{"compound": "Cu", "space_group": "Fm-3m", "system": "adsorbed atomic H on the (111) surface, unreconstructed, with the A step (close-packed, with a square microfacet), on the vicinal (557) surface with terraces 12.4 Å wide, one H per 7.6 Å of step, with H at the step, in an fcc hollow, bonded to 1 Cu of the step's edge and 2 Cu of the terrace", "method": "DFT-PBEsol", "remark": "converged only to about 0.04 eV", "WF shift vs. the pristine surface [eV]": 0.05}
{"compound": "Si (Fd-3m) with Sb on 1.56% of the Si sites (7.7×10²⁰ cm⁻³)", "system": "periodic array of neutral dopants, at the undoped r2SCAN lattice, no spin-orbit coupling", "method": "TASK on r²SCAN geometries", "remark": "not checked against measurements", "EF − E_CBM [eV]": 0.240}
{"compound": "gas-phase reaction SnMe3I → SnMe2I + Me", "method": "a collision-limit estimate on PBE0-D3(BJ)", "remark": "not checked against measurements", "maximum possible log10 k∞ at 200 °C, k∞ in s⁻¹": -11.7, "maximum possible log10 k∞ at 300 °C, k∞ in s⁻¹": -6.4, "maximum possible log10 k∞ at 400 °C, k∞ in s⁻¹": -2.7}
{"compound": "single Mo adatom on Mo(110), with half a layer of O in threefold hollows (2×1)", "method": "r²SCAN+rVV10", "remark": "the adatom is metastable, as it's lower once it enters or rearranges the surface", "shortest adatom–O bond length at the global-minimum site [Å]": 1.89, "Δz from the clean surface's topmost atom, at the most stable binding site [Å]": 0.69, "atoms-in-molecules (AIM) charge at the lowest-energy site [e]": 0.95, "abs(ms) of the adatom from Hirshfeld partitioning, lowest-energy adsorption site [μ_B]": 0.00}
{"compound": "gaseous La(OH)3", "system": "name: trihydroxolanthanum", "method": "ωB97X-D3(BJ)", "lanthanum–oxygen distance (centre to ligand) [Å]": 2.194, "smallest O–La–O valence angle [deg]": 118, "widest angle at lanthanum between two La–O bonds [deg]": 119}
{"compound": "AlMe2Cl adsorbed on hydroxylated hexagonal La2O3(0001), with 10.0 OH per nm²", "system": "molecular adsorption, coverage 0.83 nm⁻²", "method": "r²SCAN+rVV10", "remark": "one of several forms of this termination; the surface is metastable, as it has a lower form", "minimum Cl-La distance between adsorbate Cl and surface La [Å]": 3.26, "minimum Al-O distance between adsorbate Al and surface O [Å]": 1.80, "O-H(surf)···Cl hydrogen bond length (shortest, H···Cl) [Å]": 2.43, "largest Al-Cl bond length change upon adsorption [Å]": 0.147, "largest Al-C bond length change upon adsorption [Å]": 0.040}
{"compound": "the gas-phase ion-pair formation e⁻ + AlCl2(OEt) → AlCl2⁻ + OEt⁺ (rearranged) + e⁻", "method": "r²SCAN-D4//ωB97X-D3(BJ)", "remark": "not checked against measurements", "thermochemical threshold at 0 K [eV]": 8.88}
{"compound": "one chlorine atom introduced into the amorphous Ti₃₇Al₂₇C₃₆ structure", "system": "in one cell, at the most stable site, with nearby atoms Al 2.34, Ti 2.58, Al 2.62, Al 2.69 Å away, without zero-point energy", "method": "RPBE on rescaled r²SCAN geometries", "remark": "not checked against measurements; a site's energy may be too low, if the glass itself settled; a most stable site has a host atom moved to another place, and a lower one may have been missed; a learned potential made the glass", "incorporation energy per atom at the most stable site (Cl₂ gas reference) [eV]": 0.01}
{"compound": "wurtzite Al₀.₇₅Sc₀.₂₅N co-doped with Zn on 8.33% of cation sites and O on 8.33% of anion sites", "system": "stress-free, Al₃₂Sc₁₂Zn₄N₄₄O₄ SQS supercell, one configuration, monodomain", "method": "r²SCAN+rVV10", "remark": "not checked against measurements", "elastic stiffness coefficient c11 (Voigt notation) [GPa]": 313, "elastic stiffness coefficient c12 (Voigt notation) [GPa]": 146, "elastic stiffness coefficient c13 (Voigt notation) [GPa]": 127, "elastic stiffness coefficient c33 (Voigt notation) [GPa]": 234, "elastic stiffness coefficient c44 (Voigt notation) [GPa]": 97}
{"compound": "process AsOBr₂(g) + e⁻ → AsBr₂(g) + O⁺(g) + 2e⁻", "method": "CCSD(T)//ωB97X-D3(BJ)", "remark": "not checked against measurements", "thermochemical threshold at 0 K [eV]": 16.87}
{"compound": "hafnium(IV) oxide", "space_group": "Pca2₁", "system": "Siᵢ", "method": "DFT-HSE06", "remark": "a lower state may be missing; the host's gap may be too narrow; this method missed its lab check", "trap level Et − Ev (2+/4+) [eV]": 3.87, "trap depth Ec − Et (2+/4+) [eV]": 2.21, "trap level Et − Ev (0/2+) [eV]": 4.51, "trap depth Ec − Et (0/2+) [eV]": 1.57, "trap level Et − Ev (2−/0) [eV]": 5.00, "trap depth Ec − Et (2−/0) [eV]": 1.07}
{"compound": "the aqueous cleavage of the Si-Si bond of SiH(OH)2-SiH3 (a cluster model of silicon) by F⁻", "system": "3 further explicit waters, etchant at 1 mol/L, associative path", "method": "B3LYP-D4/C-PCM", "remark": "this method missed its lab check", "Gibbs free energy increase at 25 °C between the two points that define the ωB97M-V barrier [kJ/mol]": 65.6}